compound, case, functional, remark, result
"a-InGaZnO4 (low density, 5.24 g/cc)", "O atom (neighbours Ga at 1.89 Å (which has 4 O), Ga at 2.00 Å (3 O), In at 2.16 Å (5 O); 2.86 Å from the defect) at an O vacancy (charge 0; the missing O was bonded to 1 Ga and 2 Zn; nearest metals Ga at 1.4 Å, Zn at 1.6 Å, Zn at 2.4 Å, Zn at 3.2 Å and In at 3.5 Å)", LAK ΔSCF on r2SCAN geometries, not checked against measurements; a learned potential made the glass, core-level O 1s binding-energy shift (relative to its element's mean in the defect-free film) 0.05 eV
interstitial O near the a-HfO2/a-InGaZn4O7 interface, "charge-dependent bonding (+2: 2 Hf + 1 O, -2: 4 Hf), 1.9 Å within a-HfO2 from interface 1", HISS, one site in one model; a metastable level in HSE06; the same calculation in HSE06 missed its lab check, transition level above valence band of amorphous InGaZn4O7 (-1/-2) 1.92 eV
clean W(110) surface, "F atom (bonded to Mo; one of 3 alike) of intact adsorbed MoF6, adsorbed at a surface density of 0.88 × 10¹⁴ per cm²", PBEsol ΔSCF on r2SCAN+rVV10 geometries, "its lab check passed, but had no case like this; partly dissociated, with a bond stretched by over 18%; at best metastable, as a reacted form is lower", "core-level F 1s binding energy (from the Fermi level, calibrated to one measured line) 683.52 eV"
OH-terminated amorphous Al2O3 (7.2 OH nm⁻²), "Mo(CO)6 adsorbed on a full inhibitor layer of ethanol (bound by EtOH + OH* → C2H5O* + H2O; 5.4 per nm²), 1.11 nm² surface unit cell", ωB97M-V//r2SCAN+rVV10, not checked against measurements; one patch of a glass that a learned potential made; the slab has a lower form, molecular adsorption energy (negative if bound) -0.66 eV